DFT results

formula  space group  case  theory  remark  result
InP(111) surface  F-43m, No. 216  20.5 Å thick slab, stepped cut, 8.35 × 8.35 Å surface cell, γ = 60°  DFT (r2SCAN)  may depend on the slab's thickness; may be a surface state  ionization potential, lower of its 2 distinct values 4.61 eV; highest of the 2 distinct vacuum-referenced ionization energies 4.74 eV
BaSnO3(110) surface  Pm-3m, No. 221  cubic perovskite structure, 17.5 Å slab, with a stepped cut in a cell of 5.84 × 8.27 Å  DFT (r2SCAN)  may depend on the slab's thickness; may be a surface state  ionization potential (IP) of the highest occupied state 6.35 eV
BeO  P63mc  (0001) surface, wurtzite structure, 21.9 Å slab, with a stepped cut in a cell of 5.39 × 5.39 Å at 60°  DFT (r2SCAN)  may depend on the slab's thickness; may be a surface state  ionization potential, lower of its 2 distinct values 4.44 eV; highest of the 2 distinct vacuum-referenced ionization energies 6.32 eV